4H-carborundum (P6$_{3}$mc, No. 186), $\mathrm{Co_{Si}}$, at a hexagonal (h) Si lattice site, total spin moment 0 μB in the +1 charge state and 1 μB in the 0 charge state / r2SCAN (remark: this method missed its lab check) / ε(+/0) − E$_{v}$ 0.79 eV / E$_{c}$ − ε(+/0) 1.82 eV
amorphous oxide of In and Zn in the atomic ratio 1:1, Zn atom (bonded to 5 O at 1.99 to 2.38 Å), non-defective cell, melt-quench realization 3 / LAK on r2SCAN geometries (remark: such values missed their lab check; a learned potential made the glass) / C_Q(⁶⁷Zn) -13.5 MHz
wurtzite Al$_{0.67}$Sc$_{0.33}$N doped with 8.33% B on the cation sites, unstressed, disorder represented by a single Al$_{28}$Sc$_{16}$B$_{4}$N$_{48}$ quasirandom cell / LDA (remark: the same calculation in r2SCAN+rVV10 missed its lab check) / basal-plane high-frequency permittivity ε$_{∞}$,11, 3 ∥ c 5.56 / electronic dielectric constant along [0001] 5.86
amorphous multicomponent oxide with In, Ga and Zn cations in a mole ratio of 5:1:3, O atom (bonded to 1 In and 3 Zn at 1.84 to 2.21 Å), non-defective cell, melt-quench realization 1 / r2SCAN (remark: such values missed their lab check; a learned potential made the glass) / ¹⁷O NMR quadrupolar coupling parameter C_Q -2.42 MHz / η$_{Q}$ 0.75
gallium mononitride, $\mathrm{Fe_{Ga}}$, spin-polarized, total moment 5 μB at charge state 0 and 4 μB at charge state -1 / HISS (remark: this level is far from its measurements; such values missed their lab check) / E(q = 0, R$_{eq}$ of q = -1) − E(q = 0, R$_{eq}$ of q = 0) 0.63 eV / Huang–Rhys factor S for relaxation in charge state 0 from the geometry of charge state -1 8.3 / effective mode energy in charge state 0, one-dimensional 0/-1 configuration coordinate 71 meV / E(q = -1, R$_{eq}$ of q = 0) − E(q = -1, R$_{eq}$ of q = -1) 0.61 eV / Huang–Rhys factor S for relaxation in charge state -1 from the geometry of charge state 0 8.5 / effective mode energy in charge state -1, one-dimensional 0/-1 configuration coordinate 67 meV
Ta(CH$_{3}$O)$_{5}$ on Al-terminated Al$_{3}$Ta(110) / rev-vdW-DF2 (remark: some starts fell apart, so it may be short-lived) / ΔZPE_ads 0.05 eV / Bader charge on the adsorbate (net) -1.59 e / Δφ on adsorption at 1.86 nm² per adsorbate -1.00 eV / top harmonic vibrational frequency of the adsorbed species 3028 cm⁻¹
interstitial O at the Σ3 (111)[1-10] symmetric tilt grain boundary in bcc Mo, one O atom per 0.17 nm² of boundary, pulled along its normal at 0 K with the lateral lattice held, 30-site bicrystal 4.5 Å across at its narrowest with boundaries 14 Å apart / r2SCAN / mean lateral stress (at the highest normal stress, tension positive) 13.2 GPa / shear stress on the boundary plane (at the highest normal stress) 0.0 GPa
V_O + 2 H near the a-Al$_{2}$O$_{3}$/a-InGa$_{3}$Zn$_{2}$O$_{8}$ interface, 0.4 angstroms inside the Al$_{2}$O$_{3}$ (amorphous) from interface 2 / r2SCAN (remark: one site in one model; shallow levels aren't counted; the passivant doesn't stay bonded at the defect; includes a wider rearrangement of the stack) / most stable charge state over the full E$_{F}$ range of the a-InGa$_{3}$Zn$_{2}$O$_{8}$ bandgap 4 e
an isolated pair of neutral H and Br atoms, lowest electronic state found, spin-unrestricted / scalar-relativistic r2SCAN / ⟨S²⟩ at 0.05 Å 0.00 / ⟨S²⟩ at 0.07 Å 0.00 / ⟨S²⟩ at 0.1 Å 0.00 / ⟨S²⟩ at 0.125 Å 0.00 / ⟨S²⟩ at 0.15 Å 0.00 / ⟨S²⟩ at 0.2 Å 0.00
PdAl2 (Fm-3m), r2SCAN structure / HSE06 / ballistic conductance per unit area across the (001) plane 0.969 ×10¹⁵ S/m² / ballistic conductance per unit area across the (110) plane 0.930 ×10¹⁵ S/m² / ballistic conductance per unit area across the (111) plane 0.983 ×10¹⁵ S/m²
a free-standing (101) film of 8 cation layers cut from tetragonal (P42/nmc) ZrO2, indexed on a 3.6 × 3.6 × 5.2 Å cell, bare / r2SCAN on r2SCAN+rVV10 geometries (remark: not checked against measurements) / surface energy γ (mean of both faces) 1.24 J/m2 / energy difference E − E$_{m}$ (m: bulk monoclinic P21/c phase) 299.6 meV per cation / parent-crystal ΔE vs. bulk monoclinic (P21/c) 79.8 meV per cation / absolute vacuum-level difference between the two surfaces 0.00 eV
SrTl$_{2}$ (P6$_{3}$/mmc, No. 194), DFT-r2SCAN optimised crystal structure / r2SCAN + SOC + Boltzmann transport with a constant mean free path (remark: the same calculation in r2SCAN missed its lab check) / normal Hall coefficient at 295 K (low field along a, negative for n-type conduction) -49.7 ×10⁻¹⁰ m³/C / low-field ordinary R$_{H}$ (295 K, H ∥ c) -31.7 ×10⁻¹⁰ m³/C / low-field ordinary Hall constant at 295 K, averaged over field directions (positive if hole-like) -43.7 ×10⁻¹⁰ m³/C
Cl in place of one N atom 4.3 Å below the TiN(100) surface / RPBE on rescaled rev-vdW-DF2 geometries (remark: the same calculation in rev-vdW-DF2 missed its lab check on pure metals) / substitution energy (Cl taken from gaseous HCl minus ½ H2, N returned to gaseous NH3 minus 3/2 H2) 4.41 eV
V$_{2}$B$_{3}$ (Cmcm, No. 63), crystal structure from r2SCAN, cell edges c, a, b in order of increasing length / HSE06 + Boltzmann transport with a constant mean free path (remark: not checked against measurements) / three-axis average of the transverse orbital MR at a field-mean free path product of 100 T nm 2.0 % / three-axis average of the transverse orbital MR at a field-mean free path product of 1000 T nm 47 % / orbital LMR at B × MFP = 100 T nm (mean of three axes) 1.2 % / orbital LMR at B × MFP = 1000 T nm (mean of three axes) 19 %
H-terminated Si(111) (one H per surface Si atom), etch step (*Si)3Si• + PF5(g) → (*Si)3SiF + PF4(g) (the dangling bond taking F from PF5), 1.15 nm² supercell / r2SCAN+rVV10 (remark: this method missed its lab check on barriers; semilocal DFT tends to lower or remove radicals' barriers) / activation barrier relative to the adsorbed reactants 0.81 eV / E(TS) − E(separated reactants) 0.60 eV / reverse barrier from the adsorbed products 1.09 eV / overall barrier height (greatest energy of any state above any preceding one, desorption steps included) 0.81 eV
α-cristobalite SiO2(101) with 4.9 single silanols per nm², ordered monolayer of the silanetriol C2H8O3Si (O-H* + R-Si(OH)3 → O-Si(OH)2R* + H2O, R = ethyl), 2.45 molecules per nm², 1 per cell / r2SCAN+rVV10 on rev-vdW-DF2 geometries (remark: this kind of calculation missed its lab check; such changes were mostly too negative; the silanes aren't cross-linked) / surface-dipole contribution to the work function change on coating (vacuum-level step, no band bending) 0.02 eV
amorphous WO3 with 4.1 OH per nm² (a model of tungsten's native oxide), carrying the product of O-H* + MoO2Cl2 → O-MoO2Cl* + HCl, reaction MoO2Cl* + H2 → MoHOCl(OH)*, 1.46 nm² cell / HSE06-D3(BJ)//r2SCAN+rVV10 (remark: not checked against measurements; one patch of a glass that a learned potential made; the precursor's own reaction is doubtful) / activation energy from the adsorbed state 1.80 eV / apparent barrier (transition state vs. separated reactants) 1.75 eV / reaction energy from the separated reactants to the adsorbed products 0.41 eV
gas-phase dissociation Ir(OMe)⁻ → Ir⁻ + OCH3 / ωB97M-V//ωB97X-D3(BJ) (remark: not checked against measurements; a ground state's spin is unsure) / dissociation energy D_0 2.68 eV
BH3 adsorbed on a free monolayer of MoS2, coverage 0.72 per nm², intact / RPBE-D3//r2SCAN+rVV10 (remark: not checked against measurements; counts from the monomer, though the vapour can be largely dimers) / energy of adsorption, negative when adsorption is favorable -0.82 eV
a-InGaZnO$_{4}$, O atom (bonded to 1 In, 1 Ga and 2 Zn; 2.97 Å from the defect) at an O vacancy holding one H (charge +1; as H on metal; the missing O was bonded to 1 Ga and 2 Zn; nearest metals Ga at 1.7 Å, Zn at 2.2 Å, Zn at 2.3 Å, Ga at 3.2 Å and Ga at 3.4 Å) / HSE06 on r2SCAN geometries (remark: such values missed their lab check; a learned potential made the glass) / ¹⁷O NMR quadrupolar coupling parameter C_Q -3.06 MHz
amorphous In-Ga-Zn oxide (In:Ga:Zn = 1:4:1), O atom (bonded to 1 In and 3 Ga; to 1 In and 2 Ga without the defect; 3.01 Å from the defect) at an O vacancy holding one H (charge +1; as H on metal; the missing O was bonded to 3 Ga; nearest metals Ga at 1.8 Å, Ga at 2.3 Å, Ga at 2.8 Å, Ga at 3.0 Å and Ga at 3.1 Å) / r2SCAN (remark: such values missed their lab check; a learned potential made the glass) / ¹⁷O NMR quadrupolar coupling parameter C_Q 4.96 MHz / η$_{Q}$ 0.33
amorphous multicomponent oxide with In, Ga and Zn cations in a mole ratio of 4:2:3, O atom (bonded to 2 In and 1 Ga; 3.88 Å from the defect) at an O vacancy holding one H (charge -1; as H on metal; the missing O was bonded to 1 In, 1 Ga and 1 Zn; nearest metals Ga at 1.4 Å, In at 1.8 Å, Zn at 2.2 Å, In at 3.2 Å and Zn at 3.3 Å) / r2SCAN (remark: not checked against measurements; a learned potential made the glass; it may ionize in a larger cell; metals trap two of the electrons, and in HSE06 such forms are almost never as stable as charge +1; without the cell's charged background, about 0.2 eV higher per unit of positive charge; with the core hole its sign may differ) / initial-state chemical shift of the O 1s binding energy from its mean in the defect-free film -0.23 eV / initial-state O 1s core-level binding energy shift relative to the same atom in the defect-free structure -0.03 eV
gas-phase Mo(CO)2⁺ production via e⁻ + Mo(C6H6)(CO)2 → Mo(CO)2⁺ + C6H6 + 2e⁻ / ωB97M-V//ωB97X-D3(BJ) (remark: not checked against measurements; far from the other functionals) / thermochemical threshold at 0 K 9.58 eV
carbon (Fd$\bar{3}$m, No. 227), substitutional Sn on the C site at the (111) intrinsic stacking fault, q = 0 / r2SCAN (VASP) / Bader charge on Sn at the site closest to the fault plane 1.7 e / minimum Sn–C separation for the site nearest the fault plane 1.888 Å / off-center displacement of Sn at the site closest to the fault plane 0.02 Å / Bader charge of Sn far from the fault 1.7 e / d$_{min}$(Sn–C) far from the fault 1.880 Å / off-center displacement of Sn far from the fault 0.01 Å
alpha-Al2O3 (R-3c), Mg on Al's site, in its lowest form at each charge / HSE06 (remark: the supercell may bias an open shell's anisotropy; not checked against measurements) / formation energy change ΔE$_{form}$ at the VBM for defect charge +1 and a -1.5% hydrostatic change in cell volume 169 meV / formation energy change ΔE$_{form}$ at the VBM for defect charge +1 and a +1.5% hydrostatic change in cell volume -170 meV / change in defect formation energy at +2% biaxial strain in the (001) plane for charge state +1, with the Fermi level at the VBM -271 meV / formation energy at -1% strain under [100] uniaxial stress relative to the unstrained crystal, charge state +1, energetically most favourable orientation, Fermi level at the valence band maximum 57 meV / formation energy at +1% strain under [100] uniaxial stress relative to the unstrained crystal, charge state +1, energetically most favourable orientation, Fermi level at the valence band maximum -57 meV
gas-phase reaction Sn(NiPr2)4 → SnH(NiPr2)3 + iPrN=CMe2 / ωB97M-V//PBE0-D3(BJ) (remark: not checked against measurements) / single-step enthalpy barrier at 298 K 246.5 kJ/mol / single-step Gibbs free energy barrier at 298 K and 1 bar 247 kJ/mol / single-step Gibbs free energy barrier at 500 K and 1 bar 247 kJ/mol / single-step Gibbs free energy barrier at 700 K and 1 bar 247 kJ/mol
NHNH on Ni(111) / optB88-vdW//rev-vdW-DF2 (remark: the same calculation in rev-vdW-DF2 missed its lab check) / E$_{ad}$ (negative = bound) -1.87 eV / formation energy relative to NH$_{3}$(g) and H$_{2}$(g) 1.31 eV
disilicon dinitride oxide (Cmc2$_{1}$, No. 36), $\mathrm{O_{N}}$–$\mathrm{V_{N}}$ complex, charge -1, spin 1/2, about C1 symmetry, nucleus: N with 3 Si at 1.71 to 1.80 Å, 3.77 Å from the atom with the most spin / HSE06 / ¹⁴N isotropic hyperfine coupling constant 32.0 MHz / ¹⁴N anisotropic hyperfine constant b (A∥ = a + 2b) 1.94 MHz / ¹⁴N nuclear quadrupole coupling constant -2.30 MHz / quadrupolar asymmetry parameter η$_{Q}$ 0.08 / net unpaired spin inside the atomic Voronoi polyhedron 0.055 electrons / N$_{s}$↑ − N$_{s}$↓ in the atom's PAW sphere 0.010 electrons
aqueous oxidation of the Si-Si bond of SiH(GeH3)2-SiH3 (a cluster model of SiGe) by HO2⁻, stepwise oxidative pathway, 1 M etchant, 3 added explicit waters / B3LYP-D4/C-PCM (remark: this method missed its lab check) / Gibbs free energy increase at 25 °C between the two points that define the ωB97M-V barrier 61.3 kJ/mol
thermal ALD of TaSi2 on Si-terminated TaSi2(10-12) from TaI5, then SiH4, doses: 10 Pa for 2 s then 100 Pa for 10 s, with 5 s purges / a mean-field microkinetic model on optB88-vdW//rev-vdW-DF2 (worse than guessing on published processes) (remark: this model missed its lab check; growth from the precursor alone may be false; saturation is unsure, as dense layers rebuild the surface; near this end, may be a numerical spike; near this end, the outcome rests on a by-product's vapour pressure, which is very unsure) / maximum ALD window temperature in a 50–400 °C scan 250 °C
H-covered AlN(0001), reaction H(g) + H* → H2(g) (abstraction by a radical) at a surface Al atom, H on three top atoms in four, 1.00 nm² cell / r2SCAN+rVV10 (remark: not checked against measurements) / reaction energy ΔE, separated reactants → separated products -0.95 eV / E$_{rxn}$ with the gaseous product still adsorbed, relative to the separated reactants -1.39 eV / desorption energy of the gas-phase product 0.44 eV
one oxygen atom incorporated in MnP-type RhSi at the rhodium lattice site 0.5 Å below the (011) surface terminated by silicon, b < a < c setting, O relaxes off-site / r2SCAN+rVV10 on rescaled rev-vdW-DF2 geometries (remark: the same calculation in rev-vdW-DF2 missed its lab check on pure metals) / energy to replace one rhodium atom with oxygen, using gaseous H$_{2}$O minus H$_{2}$ as the source and solid rhodium as the sink 1.49 eV / segregation energy ΔE$_{seg}$ referenced to a like site 3.3 Å beneath the surface (negative values favour this site) -1.16 eV